Q: What does AM05 give for As1 La8 P3 Se4 [C2] (remark: doubtful: it includes the strain energy of another functional's geometry)?
A: The excess enthalpy over a mechanical mixture of C2/c La2AsSe and C2/c La2PSe is 0.620 meV/atom.